DFT results

Formula; Space group; System; Method; Result
monoclinic HgSiO3; C2/m, No. 12; pressure: 4 GPa; PBE; "longest center-to-vertex distance in the Si coordination polyhedron 1.874 Å; volumetric strain -4.493 %"
kyanite (Al2SiO5); -; pressure: 4.5 GPa; r2SCAN; "longest center-to-vertex distance in the Si coordination polyhedron 1.641 Å; volumetric strain -2.208 %"
PtNiSi2; Pmn21; at 12 GPa; PBEsol; "longest center-to-vertex distance in the Si coordination polyhedron 2.665 Å; volumetric strain -5.499 %"
SiC; Pmm2; +3% biaxial strain in the (100) plane; PBEsol; "longest center-to-vertex distance in the Si coordination polyhedron 2.549 Å; (100) out-of-plane strain -1.290 %"
orthorhombic ordered PdGe0.5Si0.5; Pmn21, No. 31; +2% axial strain in the [010] direction; PBE; "longest center-to-vertex distance in the Si coordination polyhedron 2.926 Å; mean transverse strain ε_trans -0.743 %"
monoclinic SnSi3CGe3; Cm, No. 8; +0.75% biaxial strain parallel to (010); PBEsol; "longest center-to-vertex distance in the Si coordination polyhedron 2.607 Å; (010) out-of-plane strain -0.629 %"
TiNbSi4; Amm2; -; PBE; longest center-to-vertex distance in the Si coordination polyhedron 2.812 Å
orthorhombic Sn2PbSi; Pmm2, No. 25; +0.75% biaxial strain parallel to (001); PBE; "longest center-to-vertex distance in the Si coordination polyhedron 2.761 Å; (001) out-of-plane strain -0.748 %"
orthorhombic Pb3Si5; Pmm2, No. 25; -1% biaxial strain parallel to (001); r2SCAN; "longest center-to-vertex distance in the Si coordination polyhedron 2.662 Å; (001) out-of-plane strain 1.152 %"
monoclinic Si2CGe; Cm, No. 8; -0.5% biaxial strain parallel to (001); rVV10; "longest center-to-vertex distance in the Si coordination polyhedron 2.503 Å; (001) out-of-plane strain 2.334 %"
monoclinic CoNi3Si4; Pm, No. 6; pressure: 4 GPa; PBE; "longest center-to-vertex distance in the Si coordination polyhedron 2.654 Å; volumetric strain -2.209 %"
monoclinic CoPd3Si4; Pm, No. 6; -1.2% biaxial strain parallel to (001); PBEsol; "longest center-to-vertex distance in the Si coordination polyhedron 2.806 Å; (001) out-of-plane strain 1.271 %"
thortveitite-type Lu2Si2O7; -; +2% biaxial strain parallel to (001); PBE; "longest center-to-vertex distance in the Si coordination polyhedron 1.652 Å; (001) out-of-plane strain -2.119 %"
orthorhombic WMo2Si6; C222, No. 21; -0.8% axial strain in the [001] direction; r2SCAN; "longest center-to-vertex distance in the Si coordination polyhedron 2.685 Å; mean transverse strain ε_trans 0.213 %"
monoclinic SnGeSi; Cm, No. 8; -0.8% biaxial strain parallel to (001); PBE; "longest center-to-vertex distance in the Si coordination polyhedron 2.621 Å; (001) out-of-plane strain 0.478 %"
ZrTiTa2Si2; Amm2; at 9 GPa; r2SCAN; "longest center-to-vertex distance in the Si coordination polyhedron 2.911 Å; volumetric strain -5.256 %"